Calculated properties

With HISS, we obtain for the (110) face of TiRhCoZn in F-43m (4.2 Å film) a work function of 4.42 eV.

With r²SCAN, we obtain for copper(II) tantalate (CuTa2O6) in P-1 a net magnetic moment of 0.11 μB per atom.

With GGA-PBEsol, we obtain for zinc replacing copper (next to 8 Al and 3 Ni) in Ni2Cu4Al9 in P-3m1 (1 in 12) a density of states within about 0.4 eV of the Fermi level of 0.235 states/eV per atom.

Calculations on the (10-10) face of Hf3Au2CuAl3 in P-62m (5.8 Å film) with HSE (remark: doubtful: it includes the strain energy of another functional's geometry) yield a surface energy of 2.11 J/m².